DFT results

Task: estimate the DFT-r2SCAN result for O vacancy with added S near the amorphous Al2O3/amorphous InGaZnO4 interface (d_int = 5.1 Å (in a-Al2O3, from interface #1)) (remark: one site in one model; shallow levels aren't counted; includes a wider rearrangement of the stack).
Answer: stable charge state at the a-InGaZnO4 VBM 4 e and thermodynamically stable charge state for E_F at the a-InGaZnO4 CBM 0.00 e

Q: What does rev-vdW-DF2 with HSE06 band edges give for a Fe interstitial defect in zirconium oxide (P42/nmc, no. 137) (Δμ_i = 0 for all elements, relative to the elemental phases) (remark: a lower state may be missing; not checked against measurements)?
A: The formation energy (E_F = E_g/2) is 2.08 eV and the ground-state defect charge for E_F − E_V = E_g/2 is 2 e.

Q: What does RPBE on rescaled PBEsol geometries give for the step running along the [1-10] direction on the (110) facet of tungsten disilicide (C11b structure, unreconstructed, one layer high, from the vicinal (3 3 -2) surface with terraces 11.7 Å wide, lowest-energy edge termination in PBEsol at midway chemical potentials, whose least coordinated atom is Si with 5 neighbours, with 1 more Si atom per period than the crystal and its terraces would have) (remark: rough, as it depends on the slab's thickness; such dipoles came out smaller than the few measured ones)?
A: The step-induced dipole moment μ per edge repeat (μ > 0 lowers the work function) is -0.096 D.

Task: estimate the RPBE on r2SCAN+rVV10 geometries result for single rhenium adatom on suspended monolayer HfSe2 (1T polytype) without defects (remark: not checked against measurements).
Answer: cross-layer diffusion barrier starting at the landing site 1.14 eV

Q: What does optB88-vdW//r2SCAN+rVV10 give for H2 adsorbed on noncrystalline TiO2 having OH at an areal density of 4.1 per nm², plus the surface species produced by Ru(dmbd)(CO)3 → Ru(dmbd)(CO)2* + CO (A = 1.46 nm² per cell) (remark: not checked against measurements; one patch of a glass that a learned potential made)?
A: The molecular ΔE_ads (negative for binding) is -0.25 eV.

Q: What does HSE06 on r2SCAN geometries give for the 24 Zn atoms in amorphous InGaZnO4 (cooled at 270 K/ps) (defect-free, quenched sample 8) (remark: such values missed their lab check; a learned potential made the glass)?
A: The avg. ⁶⁷Zn QCC magnitude (C_Q, all sites) is 26.9 MHz, the mean absolute ⁶⁷Zn quadrupolar coupling constant C_Q over the 19 sites coordinated by 4 O atoms is 27.1 MHz and the mean absolute ⁶⁷Zn quadrupolar coupling constant C_Q over the 4 sites coordinated by 5 O atoms is 21.2 MHz.

Task: estimate the DFT-r2SCAN result for an O atom (bonded to 3 Ga at 1.81 to 1.91 Å) in glassy Ga2O3 (defect-free, melt-quenched sample 1) (remark: such values missed their lab check; a learned potential made the glass).
Answer: C_Q(¹⁷O) 5.69 MHz and η (EFG) 0.58

Task: estimate the PBE0-D3(BJ)//ωB97X-D3(BJ) result for the gas-phase dissociative electron attachment e⁻ + Si(OH)(OtBu)2 → Si(OtBu)2 + OH⁻ (remark: not checked against measurements).
Answer: 0 K thermochemical threshold energy 1.90 eV

Q: What does DFT-r2SCAN give for a defect pair of a H interstitial defect and a C interstitial in 4H-silicon carbide (P63mc, no. 186) (4H polytype, charge +1, Cs symmetry, local vibrational mode: the 5th highest of 6, mostly of atoms other than the defect's H and C) (remark: may lie within the host's longitudinal optical band)?
A: The proportion of the vibrational mode's kinetic energy localised on one carbon atom 1.34 Å from the defect's carbon is 0.59, the fractional contribution of a nearby silicon atom to the kinetic energy of the mode (greater of 2 such contributions) is 0.11, the mode kinetic energy fraction on the smaller contributor of 2 nearby Si atoms is 0.06 and the mode kinetic energy fraction on the defect H is 0.05.

Q: What does r2SCAN+rVV10 give for a Hf atom (bonded to 4 N, and to 2 Ru of the surface) of intact adsorbed Hf(NEtMe)4 on bare Ru(0001) surface (surface coverage 0.63 nm⁻²)?
A: The Hf-N bond length (min) is 2.09 Å, the length of the longest hafnium–nitrogen bond is 2.17 Å, the minimum adsorbate–substrate bond length d(Hf–Ru) is 2.83 Å, the Hf-Ru bond length to surface (max) is 2.89 Å and the height z (z = 0 at the top heavy atom of the adsorbate-free surface) is 2.5 Å.

Task: estimate the DFT-HSE06 result for a missing Hf atom in hafnon (hafnium orthosilicate) (charge +2, spin 1, about C2 symmetry, nucleus: O with 1 Si at 1.63 Å and 2 Hf at 2.12 to 2.33 Å, 2.65 Å from the atom with the most spin, mean of 2 alike) (remark: the state is in doubt).
Answer: ¹⁷O Fermi contact term -4.60 MHz, ¹⁷O anisotropic hfi parameter (A∥ − a)/2 -4.09 MHz, ¹⁷O C_Q 2.86 MHz, quadrupole asymmetry parameter 0.85, spin density integrated over the atom's Voronoi cell 0.045 electrons and s-projected spin magnetization within the atom's PAW sphere 0.001 electrons

Task: estimate the HSE06 on r2SCAN geometries (VASP) result for B on Si's site at the coherent twin boundary on (111) in Si (Fd-3m) (charge 0, with its carrier, as in a heavily doped crystal, relative to its site in the bulk) (remark: not checked against measurements; the cell has little or no gap).
Answer: site energy ΔE in a hexagonal (ABA) stacking environment, 1.2 Å from the central plane of the planar defect 0.010 eV, site energy at 2.0 Å from the fault center (cubic stacking) -0.017 eV and site energy at 4.3 Å from the fault center (cubic stacking) -0.014 eV

Task: estimate the DFT-HSE06 result for a substitutional Zr impurity at the Sc site in ordered Sc0.125Al0.875N (Cm, no. 8) (atomically ordered alloy) (remark: a further charge may be stable; this method missed its lab check).
Answer: upper limit of the stable charge-state range 1 e and q_min (lowest stable charge state) 0.00 e

Task: estimate the r2SCAN on HSE06 geometries result for O on P's site in zinc-blende InP (F-43m) (charge 0, spin 1/2, about Td symmetry, nucleus: P with 4 In at 2.56 Å, 7.23 Å from the atom with the most spin, mean of 12 alike, the lower in isotropic coupling's size of 2 such).
Answer: spin density integrated over the atom's Voronoi cell 0.001 electrons

Task: estimate the r2SCAN+rVV10 result for polar o-ZrO2 with 6.25% of the cations replaced by Sc and 1.56% of the O sites left vacant as compensation ((111) thin film under +3% epitaxial strain, equal biaxial, one Zr30Sc2O63 SQS supercell, single-domain, Cartesian 1 along the longest lattice vector of the polar cell, 3 along +P with fluorite as the zero of polarization) (remark: not checked against measurements; the polar phase is strongly distorted).
Answer: stiffness coefficient C11 228 GPa, stiffness coefficient C22 348 GPa, stiffness coefficient C33 363 GPa, stiffness coefficient C23 100 GPa, stiffness coefficient C13 53 GPa and stiffness coefficient C12 70 GPa

Q: What does harmonic transition-state theory on r2SCAN+rVV10//rev-vdW-DF2 give for the reaction Rh(acac)(cod)* → Rh(acac)* + cod* on Rh(111) (acac: acetylacetonate, cod: 1,5-cyclooctadiene) (remark: the same calculation in rev-vdW-DF2 missed its lab check on barriers; the path may rise further; only an estimate, as no saddle converged; the slab's lower magnetic state isn't used)?
A: The log₁₀ of the forward rate constant k_f (s⁻¹) at 200 °C is -1.5, the log₁₀ of the forward rate constant k_f (s⁻¹) at 300 °C is 1.2, the log₁₀ of the forward rate constant k_f (s⁻¹) at 400 °C is 3.1, the log10 of the reverse reaction rate per site in s⁻¹ at unit coverages and 300 °C is 6.1 and the log10 of the reactive sticking coefficient at 300 °C is 0.0.

Task: estimate the RPBE on r2SCAN geometries result for Zr substituting for Mo at the (112) coherent twin boundary in molybdenum (Im-3m, no. 229) (remark: not checked against measurements).
Answer: segregation energy at the site closest to the fault plane (negative = bound) -0.050 eV

Task: estimate the LAK on r2SCAN geometries result for an O atom (bonded to 2 In and 1 Zn; to 2 In and 2 Zn without the defect; 2.21 Å from the defect) at an O vacancy (charge +2; the missing O was bonded to 1 In and 3 Zn; nearest metals In at 2.1 Å, Zn at 2.3 Å, Zn at 2.5 Å, Zn at 2.8 Å and Ga at 3.4 Å) in amorphous indium gallium zinc oxide with an atomic ratio of In:Ga:Zn = 1:1:2 (remark: such values missed their lab check; a learned potential made the glass; the sign means little, as η is near 1).
Answer: C_Q(¹⁷O) -3.38 MHz

Q: What does one-shot HSE06 on r2SCAN+rVV10 orbitals and geometries give for an M-phase (P21/c) HfO2 (100) film with 6 layers of metal ions and vacuum on both sides (with 1 adsorbed HF per face in a 27 Å² surface unit cell) (remark: not checked against measurements)?
A: The surface formation energy (mean of both faces, relative to the crystal and free HF at 0 K) is 0.49 J/m², the E_form from bulk monoclinic P21/c and free molecular HF at 0 K is 139.0 meV per cation and the E_ads per HF on the clean slab (negative if exothermic) is -2.266 eV.

Task: estimate the PBEsol on r2SCAN geometries result for Hf migration by the vacancy mechanism in Ir (Fm-3m) (on Ir's site, paired with a vacancy of Ir) (remark: the same calculation in r2SCAN missed its lab check on differences between solutes).
Answer: activation energy of diffusion with equilibrium vacancies 4.53 eV and extrinsic diffusion activation energy (fixed vacancy concentration) 2.69 eV

Task: estimate the PBEsol + non-self-consistent spin-orbit coupling on rescaled r2SCAN geometries result for a free-standing 0.49 nm diameter [111] nanowire of Nb (Im-3m) (3 atoms per repeat, 300 K, current along the wire) (remark: not checked against measurements; functionals differ widely on its moments).
Answer: G_ball 4.46 G₀, Sharvin conductance per unit cross section G_Sh/A 1.85 ×10¹⁵ S/m², specific ballistic conductance (G/A) divided by its bulk value 0.965 and conductivity normalised by its bulk value at the same constant τ 0.773

Task: estimate the PBEsol on rescaled r2SCAN geometries result for Cl bound to the Al vacancy in titanium trialuminide (I4/mmm, no. 139) (energetically preferred Al site, Cl adjacent to 4 Ti and 8 Al, includes forming the vacancy, chlorine uptake from HCl giving off H2, removed atom going to pure aluminum) (remark: not checked against measurements).
Answer: solution energy E_sol excluding zero-point energy 1.89 eV and ZPE-corrected solution energy (ZPE from r2SCAN) 1.88 eV

Task: estimate the HISS result for a near-interface Si DB (back bonds to 2 Si + 1 Ge) in nitrided SiO2/strained Si0.75Ge0.25(110) (lattice-matched to Si) (0.6 Å into the Si0.75Ge0.25 from interface 1, total charge 0, reaction: Si• + H2 → Si-H + H) (remark: one path at one site in one model; the released atom ends up bonded, not free; an end point may not be fully relaxed; the path dips below its end; the same calculation in HSE06 missed its lab check).
Answer: final-state energy relative to the isolated neutral dangling bond and gas-phase H2 0.64 eV

Task: estimate the rev-vdW-DF2 result for the reaction Ir(acac)(CO)2* → Ir(CO)2* + acac* on Al/Ir-terminated IrAl(110) (acac: acetylacetonate) (remark: this method puts whole depositions too far uphill).
Answer: reaction energy with each species adsorbed separately -0.51 eV

Q: What does scalar-relativistic Hartree-Fock give for a free pair of neutral neon and cesium atoms (lowest state found, impact parameter b = 0, vs. E_cm) (remark: not checked against measurements)?
A: The internuclear separation at closest approach for E = 1000 eV is 0.511 Å.

Task: estimate the DD-PBE0 on r2SCAN geometries result for an added Cu atom in a-Zn2SiO4 (charge state +1, averaged over cells) (remark: not checked against measurements; a learned potential made the glass).
Answer: E_m for migration 10 Å away from the lowest-energy site 1.37 eV

Task: estimate the PBE0-D3(BJ)//ωB97X-D3(BJ) result for the gas-phase ion-pair formation e⁻ + CF2ClI → CF2Cl⁺ + I⁻ + e⁻ (remark: not checked against measurements).
Answer: 0 K thermochemical threshold energy 7.58 eV

Task: estimate the scalar-relativistic LDA result for a free pair of neutral nickel and iodine atoms (lowest state found, referenced to the free atoms) (remark: not checked against measurements).
Answer: two-body interaction energy at 2.2 Å separation -3.907 eV

Q: What does PBE0-D3(BJ)//ωB97X-D3(BJ) give for the gas-phase ion-pair formation e⁻ + BiPh3 → BiPh2⁺ + Ph⁻ + e⁻ (remark: not checked against measurements)?
A: The 0 K thermochemical threshold energy is 8.33 eV.

Q: What does rev-vdW-DF2//r2SCAN+rVV10 give for the etch reaction ZnO(s) + 2 Hdmae(g) → Zn(dmae)2(g) + H2O(g) (dmae = 2-dimethylaminoethoxide) of ZnO bulk phase (P63mc) (remark: only r2SCAN+rVV10 has a lab check's verdict)?
A: The overall reaction energy per atom removed is 0.82 eV.

Q: What does transition-state theory on ωB97M-V//PBE0-D3(BJ) give for the gas-phase reaction Ir(EtCp)(CO)2 + H2 → IrH(CO)2 + EtCpH (remark: not checked against measurements; the saddle lies below the separated products; oxidative addition wasn't searched)?
A: The decadic logarithm of the rate per molecule (s⁻¹) at T = 200 °C with 100 Pa of the co-reactant is -14.4, the decadic logarithm of the rate per molecule (s⁻¹) at T = 300 °C with 100 Pa of the co-reactant is -11.2 and the decadic logarithm of the rate per molecule (s⁻¹) at T = 400 °C with 100 Pa of the co-reactant is -9.0.

Q: What does RPBE on rescaled rev-vdW-DF2 geometries give for C in place of one Si atom 4.1 Å below the Si-terminated NbSi2(10-12) surface (remark: the same calculation in rev-vdW-DF2 missed its lab check on pure metals)?
A: The substitution energy E_subst with CH4 gas minus 2 H2 as the C source and solid Si as the Si sink is 4.63 eV.